rock-salt CrN, (211) slab
functional: r²SCAN
surface energy: 2.65 J/m²

N2 Ti1 Zr1 in R-3m
functional: GGA-PBEsol
density: 6.57 g/cm³
energy above competing phases: 52 meV/atom
states at Fermi level: 0.38 per eV per atom

Cu2 Ga1 Zn2 in P3m1
functional: r²SCAN
energy of formation: -0.11 eV per atom

I1 Sb1 Te2 Zn4 in I-42m, (101) slab
functional: r²SCAN
ionization potential: 5.47 eV

Cr3 N1 Pd1 in Pm-3m
functional: OFR2
energy of formation: -0.30 eV per atom

C1 Cs1 N3 in P-1
functional: HSE06
calculated least direct gap: 4.74 eV
calculated band gap with spin-orbit coupling: 4.63 eV
density: 2.71 g/cm³
energy above competing phases: 74 meV/atom

PbBrF in P4/nmm
functional: r²SCAN
electronic permittivity: 4.80
lowest optical vibration at Γ: 38 cm⁻¹
highest vibration at Γ, with the longitudinal shift: 341 cm⁻¹
mean frequency of the polar vibrations: 50 cm⁻¹

L21 YPd2Sn
functional: anisotropic Eliashberg theory in PBEsol
superconducting temperature by anisotropic Eliashberg theory: 5.2 K
lab value: superconducting temperature 4.92 K (D0_3 (BiF3 type))

Hg3 S4 Zn1 in I-42m
functional: r²SCAN
volume: 24.2 Å³ per atom

As4 Ca1 Mg1 Si2 in I-4
functional: r²SCAN
net moment: 0.00 μB per atom

C1 Tc3 Th1 in Pm-3m
functional: r²SCAN+rVV10
density: 11.77 g/cm³
energy above competing phases: 158 meV/atom
cohesive energy: 6.87 eV/atom
states at Fermi level: 0.84 per eV per atom

Al2 P2 S2 Si13 in P-4m2
functional: HSE06+D3
volume: 19.9 Å³ per atom

Sc3ZrN4 in Pm-3m, spin-orbit: if heavy
functional: r²SCAN with the coupling to phonons
Sommerfeld coefficient γ in r2SCAN, with any correction for spin-orbit coupling: 3.15 mJ/(mol K²)

Be7 N6 Si1 in C222, (511) slab
functional: r²SCAN
remark: may be polar
surface energy: 1.93 J/m²

Ir2 La1 O6 Pt1 in Cmmm
functional: r²SCAN
volume: 12.5 Å³ per atom

Al1 Os2 Ti1 in Fm-3m
functional: r²SCAN
shear modulus: 122 GPa
Young's modulus: 317 GPa

Na1 Pb1 Pd3 Tl4 in P6/mmm
functional: r²SCAN
density: 10.29 g/cm³
energy above competing phases: 72 meV/atom
cohesive energy: 2.88 eV/atom
states at Fermi level: 0.52 per eV per atom

Si2 Te3 in Cm, (11-1) slab
functional: r²SCAN
surface energy: 0.23 J/m²

RbInBr2 in Pnma
functional: r²SCAN+rVV10
bulk modulus: 13 GPa

Ga2 Ge1 N4 Zn1 in I-4
functional: HSE06
volume: 11.3 Å³ per atom

MgGa3GeN5 in C2221, temperature: 300
functional: Boltzmann equation in PET-MAD, on a structure that the potential relaxed and DFT didn't
share of the heat-carrying phonons' scattering that is by four-phonon collisions at 300 K by the Boltzmann equation in a learned potential: 2.7 %
free path beyond which half of the heat is carried at 300 K by the Boltzmann equation in a learned potential: 299.9 nm
lattice thermal conductivity along a at 300 K by the Boltzmann equation in a learned potential: 75.31 W/(m K)
lattice thermal conductivity along b at 300 K by the Boltzmann equation in a learned potential: 92.97 W/(m K)
lattice thermal conductivity along c at 300 K by the Boltzmann equation in a learned potential: 95.09 W/(m K)

C3 Cl1 Ge1 in R32
functional: r²SCAN
net moment: 0.00 μB per atom

Cu6Mn2S5 in Cc, temperature: 300
functional: r²SCAN
remark: without scattering by spins
lattice thermal conductivity in its best direction at 300 K by the Boltzmann equation in r2SCAN: 1.04 W/(m K)
mean lattice thermal conductivity with one isotope of each element at 300 K by the Boltzmann equation in r2SCAN: 0.94 W/(m K)
lattice thermal conductivity along a at 300 K by the Boltzmann equation in r2SCAN: 1.04 W/(m K)
lattice thermal conductivity along b at 300 K by the Boltzmann equation in r2SCAN: 1.02 W/(m K)
lattice thermal conductivity along c at 300 K by the Boltzmann equation in r2SCAN: 0.75 W/(m K)

Ca1 Pd1 Si3 in I4mm, (101) slab
functional: GGA-PBEsol
surface energy: 1.11 J/m²